DFT-r2SCAN gives tetragonal ordered Ba$_{0.5}$Ca$_{0.5}$AgTeF (P4mm) (in the BaSrAg$_2$Te$_2$F$_2$ lattice) a mean nearest-neighbour distance of 2.715 Å and a mean bond length between the Ca site and its 4 nearest neighbours of 2.468 Å.
DFT-HSE06 gives trigonal GaAl$_5$As$_4$Sb$_2$ (P3m1) ([0001]–[1$\bar{1}$00] shear strain: +5.4%) a mean nearest-neighbour distance of 2.500 Å, a minimum first-shell distance around Sb of 2.577 Å and a d$_{max}$ from Sb to its first coordination shell of 2.666 Å.
DFT-r2SCAN predicts that tetragonal W-Ru compound WRu$_8$ (I4/mmm) ([001]–[110] shear strain: +4.5%) has a mean nearest-neighbour distance of 2.630 Å, a minimum first-shell distance around Ru of 2.628 Å and a d$_{max}$ from Ru to its first coordination shell of 2.789 Å.
DFT-r2SCAN predicts that trigonal In$_5$GaAs$_6$ (indium gallium arsenide) (P3m1) (in the In$_5$GaP$_6$ lattice) has a mean nearest-neighbour distance of 2.508 Å and a mean bond length between the As site and its 4 nearest neighbours of 2.527 Å.
DFT-HSE06 predicts that monoclinic K$_2$ZrCu$_2$S$_4$ (potassium zirconium copper sulfide) (C2/m) (in the K$_2$ThCu$_2$S$_4$ lattice) has a mean nearest-neighbour distance of 2.589 Å and a mean bond length between the Zr site and its 6 nearest neighbours of 2.651 Å.
DFT-PBEsol gives GdCdGa (P63/mmc) (on the lattice of GdZnGa) a mean nearest-neighbour distance of 2.718 Å and a mean bond length between the Cd site and its 3 nearest neighbours of 2.528 Å.
DFT-r2SCAN gives rhombohedral W-Mo-Ni compound WMo$_2$Ni (R$\bar{3}$m) (in the NbMo$_2$Ni lattice) a mean nearest-neighbour distance of 2.700 Å and a mean bond length between the W site and its 12 nearest neighbours of 2.853 Å.
DFT-r2SCAN predicts that monoclinic Cr-Fe-Pd compound Cr$_2$Fe$_5$Pd$_3$ (P2/m) ([001]–[010] shear strain: +3.38%) (remark: doubtful: the cells may be in different spin or electronic states, so their differences needn't come from the stated change) has a mean nearest-neighbour distance of 2.573 Å, a minimum first-shell distance around Cr of 2.509 Å and a d$_{max}$ from Cr to its first coordination shell of 2.751 Å.
DFT-r2SCAN gives hexagonal Pt$_2$Si ([1$\bar{1}$00]–[0001] shear strain: +6.75%) a mean nearest-neighbour distance of 2.415 Å, a minimum first-shell distance around Pt of 2.365 Å and a d$_{max}$ from Pt to its first coordination shell of 2.966 Å.
r²SCAN+rVV10 predicts that rhombohedral Ta$_4$MoSSe$_9$ (R3m) ((0001) biaxial strain, ε$_∥$ = +2.4%, ε$_⊥$ = 0) has a mean nearest-neighbour distance of 2.585 Å, a minimum first-shell distance around S of 2.497 Å and a d$_{max}$ from S to its first coordination shell of 2.497 Å.
DFT-r2SCAN predicts that a 2D sheet of BiOBr (in the BiOCl lattice) has a mean nearest-neighbour distance of 2.604 Å, a thickness between the outermost atoms of 5.794 Å and a mean bond length between the Br site and its 8 nearest neighbours of 3.332 Å.
DFT-r2SCAN gives orthorhombic Hf-Pt-Ru compound Hf$_2$Pt$_3$Ru$_3$ (Pmmm) (in the Hf$_2$Pt$_3$Ni$_3$ lattice) a mean nearest-neighbour distance of 2.706 Å and a mean bond length between the Ru site and its 12 nearest neighbours of 2.727 Å.
DFT-r2SCAN predicts that AlRu2MoN4 (P3m1) (on the lattice of CrRu2MoN4) has a mean nearest-neighbour distance of 2.016 Å and a mean bond length between the Al site and its 6 nearest neighbours of 2.034 Å.
r²SCAN+rVV10 predicts that orthorhombic WTe$_3$ (tungsten telluride) (Cmcm) ([001]–[100] shear strain: +1.8%) has a mean nearest-neighbour distance of 2.794 Å, a minimum first-shell distance around W of 2.760 Å and a d$_{max}$ from W to its first coordination shell of 2.867 Å.
DFT-PBEsol gives monoclinic Co-Ni-Cu compound Co$_4$Ni$_3$Cu (P2/m) (+2% axial strain along [010] at fixed cross-section) a mean nearest-neighbour distance of 2.440 Å, a minimum first-shell distance around Ni of 2.425 Å and a d$_{max}$ from Ni to its first coordination shell of 2.507 Å.
DFT-HSE06 predicts that tetragonal Cs$_2$TaOBr$_5$ (I4mm) (in the Cs$_2$TaOCl$_5$ lattice) has a mean nearest-neighbour distance of 2.630 Å and an average distance from the Br site to its first coordination shell of 2.600 Å.